* CrPd<sub>6</sub>Zn [Pmmm], Ni at the Pd position (next to 2 Cr, 8 Pd and 2 Zn), 1 in 24: DFT (r2SCAN) (remark: doubtful) substitution energy 0.3 eV
* Mg<sub>15</sub>Sb [P-6m2], Ag at the Mg position (site 2 of 5), 1 in 45: mBEEF (remark: doubtful: it includes the strain energy of another functional's geometry) substitution energy -0.6 eV
* V<sub>4</sub>GaSiN<sub>2</sub> [P-6m2], Mn at the vanadium position (site 1 of 2), 1 in 16: DFT-PBEsol substitution energy 1.1 eV
* Ta<sub>2</sub>Co [I4/mcm], As at the Co position, 1 in 8: PET-OMat-S (machine-learned potential) substitution energy -0.6 eV